Calculated properties

reaction Hf(N(CH3)2)2(NH)* → Hf(N(CH3)2)2N* + H* on Hf/N-terminated HfN(100) by harmonic transition-state theory on r2SCAN+rVV10//rev-vdW-DF2 (remark: the same calculation in rev-vdW-DF2 missed its lab check on barriers; the program warned about an electronic state) → log10 of the forward rate constant in s⁻¹ (200 °C) -1.6, log10 of the forward rate constant in s⁻¹ (300 °C) 0.9, log10 of the forward rate constant in s⁻¹ (400 °C) 2.6, log10 of the backward rate constant in s⁻¹ (300 °C, per site at unit coverages) -1.3
WOCl4 adsorbate on the clean (110) surface of tungsten, coverage 0.88 per nm², reacted: split into WOCl (on W) and 3 × Cl (on W), 3 W-Cl bonds opened by r2SCAN+rVV10 (remark: this method missed its lab check; other products may be lower) → reactive adsorption energy from the gas (negative if exothermic) -7.85 eV
rutile TiO2–GeO2 with (001) superlattice ordering, alternating blocks of 2 and 1 cation planes, no applied stress, P21/c, directions indexed on the ideal rutile cell, taking a ≤ b by r2SCAN+rVV10 (remark: this method missed its lab check; undoped rutile TiO2 comes out much too soft) → soft-mode frequency along a 129 cm-1, soft-mode frequency along b 131 cm-1, soft-mode frequency along c 267 cm-1, soft-mode share of the ionic permittivity along a 0.21, soft-mode share of the ionic permittivity along b 0.20, soft-mode share of the ionic permittivity along c 0.84
m-phase (P21/c) HfO2(001) capacitor with Mo(110) top and bottom electrodes shorted together, 8 cation planes thick, clamped to the polar phase's lattice, twofold axis a along the polar phase's long axis, bcc Mo strained to fit the film, abrupt single-domain model by r2SCAN+rVV10 (remark: the same calculation in HSE06 missed its lab check) → electron barrier (mean of both interfaces) 1.34 eV, hole barrier (mean of both interfaces) 3.28 eV
amorphous In-Zn-O with In:Zn = 1:2, O atom (bonded to 1 In and 3 Zn; 3.14 Å from the defect) at an O vacancy (charge 0; the missing O was bonded to 1 In and 3 Zn; nearest metals In at 1.9 Å, Zn at 2.0 Å, Zn at 2.5 Å, Zn at 2.6 Å and Zn at 3.3 Å) by LAK on r2SCAN geometries (remark: such values missed their lab check; a learned potential made the glass; the structure isn't a minimum in HSE06; includes a lasting rearrangement of the glass) → quadrupole coupling C_Q of ¹⁷O -2.01 MHz
ScNiSn [P-62m], r2SCAN structure by PBEsol + Boltzmann transport with a constant mean free path (remark: not checked against measurements) → transverse orbital magnetoresistance Δρ/ρ (averaged over three axes, with field times mean free path at 100 T nm) 1.5 %, transverse orbital magnetoresistance Δρ/ρ (averaged over three axes, with field times mean free path at 1000 T nm) 53 %, longitudinal orbital magnetoresistance Δρ/ρ (averaged over three axes, with field times mean free path at 100 T nm) 0.61 %, longitudinal orbital magnetoresistance Δρ/ρ (averaged over three axes, with field times mean free path at 1000 T nm) 21 %
the gas-phase dissociative ionization e⁻ + CBrI → CBr + I⁺ + 2 e⁻ by ωB97M-V//ωB97X-D3(BJ) → thermochemical threshold energy at 0 K 12.24 eV
gaseous Ge(CH2SiMe3)Cl3, name: trichloro(trimethylsilylmethyl)germane by ωB97M-V//ωB97X-D3(BJ) → change in the cation's energy on relaxing from the neutral's geometry -0.90 eV
gas-phase dissociative electron attachment e⁻ + GeMe3 → GeMe2⁻ + CH3 by ωB97M-V//ωB97X-D3(BJ) (remark: not checked against measurements) → thermochemical threshold energy at 0 K 1.54 eV
AlN(0001), with NH2 on three in four of the top Al atoms and NH3 on the rest, carrying the product of N-H* + RuO4 → N-RuO3(OH)*, reaction RuO3(OH)* + H2 → (RuO3(OH)·H2)* (with its H-H bond parted), 1.00 nm² surface unit cell, gas-phase pressure of 10 Pa by transition-state theory on rev-vdW-DF2//r2SCAN+rVV10 (remark: not checked against measurements; a higher saddle may lie on the way; a structure isn't fully relaxed; the polar slab has an unscreened field; the reference surface relaxed to a lower form; the surface rearranged as it relaxed) → log10 of the net rate per site in s⁻¹, ignoring competing reactions (150 °C) -3.8, log10 of the net rate per site in s⁻¹, ignoring competing reactions (250 °C) -2.6, log10 of the net rate per site in s⁻¹, ignoring competing reactions (350 °C) -1.8, log10 of the net rate per site in s⁻¹, ignoring competing reactions (450 °C) -1.2
diamond cubic Si [Fd-3m, no. 227], C interstitial paired with a substitutional B impurity (C_i–B_Si), charge 0, C2v symmetry, local vibrational mode: the 2nd highest of 4 by r2SCAN meta-GGA → share of the mode's kinetic energy (on the defect's C) 0.80, share of the mode's kinetic energy (on a Si 1.87 Å from the defect's C, the higher in share of 2 such) 0.10, share of the mode's kinetic energy (on a Si 1.87 Å from the defect's C, the lower in share of 2 such) 0.10, angle of the motion from a ⟨110⟩ direction (for the defect's C) 0 degrees
an extra Ga atom in amorphous sp²-bonded BN, charge +3, Fermi level at mid-gap, mean over cells' lowest sites by DD-PBE0 on r2SCAN geometries (remark: not checked against measurements; the glass is a bond-switching model; the glass settled further in some cells; charge or spin leaves the guest in some cells; an electronic state is unsure; this method may prefer other sites) → solution energy (against a free Ga atom) 0.95 eV
reaction 2 WOCl4(s) = W2Cl8O2(g), chain structure, space group I4, 1 formula unit per primitive cell by rev-vdW-DF2 (remark: this method missed its lab check on differences between like compounds; this functional's sublimation energies depend on the pseudopotentials) → static sublimation energy (no vibrations) 181.9 kJ/mol, sublimation enthalpy at 298 K 176.9 kJ/mol
adlayer of dmpd on Ru(0001), 1.59 nm² cell, dmpd: 2,4-dimethylpentadienyl by r2SCAN+rVV10//rev-vdW-DF2 (remark: not checked against measurements; lies above a mixture of thinner and denser layers in rev-vdW-DF2) → mean formation energy per adsorbate (3.1 per nm², against CH4(g) and H2(g)) 5.90 eV
beta-Si3N4, Si monovacancy paired with C substituting for Si (V_Si–C_Si), charge 0, spin 1, about C1 symmetry, nucleus: N with 1 N at 1.37 Å and 2 Si at 1.84 to 1.85 Å, 3.12 Å from the atom with the most spin by HSE06 hybrid DFT (remark: the ground state is unsure) → principal ¹⁴N hyperfine value (smallest in size) 5.77 MHz, principal ¹⁴N hyperfine value (middle in size) 6.17 MHz, principal ¹⁴N hyperfine value (largest in size) 44.3 MHz, core-polarization part of the isotropic ¹⁴N hyperfine coupling -12.6 MHz
amorphous In-Ga-Zn-O (In:Ga:Zn = 1:4:1), In atom (bonded to 5 O; 3.18 Å from the defect) at interstitial H (charge +1; as a hydroxyl; nearest metals In at 2.5 Å, In at 2.7 Å, Ga at 3.0 Å, In at 3.2 Å and In at 3.3 Å) by r2SCAN meta-GGA (remark: such values missed their lab check, which had only other elements; a learned potential made the glass) → quadrupole coupling C_Q of ¹¹⁵In -191 MHz, field-gradient asymmetry η 0.78